Computed values

With r²SCAN ΔSCF on r²SCAN+rVV10 geometries, we obtain for an O atom (in Cl3HHfInO2; bonded to H and In; accepting an H bond from O) of the adsorbed product of the step In-O-H* + HfCl4 → In-O-HfCl3* + HCl (earlier: InMe3 binds at O-H and loses Me as CH4, then H2O replaces the grafted group's Me with OH, releasing CH4 (twice)) on (101) surface of α-cristobalite SiO2 with a single-silanol density of 4.9 nm⁻² (coverage 0.61 per nm²) (remark: its lab check passed, but had no case like this; the product may have lower forms) a core-level O 1s binding energy (from the vacuum level of the adsorbate-free surface, calibrated to one measured line) of 537.72 eV, a core-level O 1s binding-energy shift (relative to the substrate's own line) of -0.25 eV, an initial-state part of the O 1s shift (relative to the substrate's own line) of -0.16 eV and a final-state (screening) part of the O 1s shift (relative to the substrate's own line) of -0.09 eV.